Task: estimate the r2SCAN result for MoV₃W₃ [P1̄, No. 2].
Answer: bulk modulus 258 GPa

Task: estimate the r2SCAN result for La₂NNiPd [P4/mmm, No. 123].
Answer: bulk modulus 104 GPa